LDA predicts that the (010) surface of RhSi [P21/c] (4.6 Å film) (remark: doubtful: it includes the strain energy of another functional's geometry) has a surface formation energy of 2.00 J m⁻².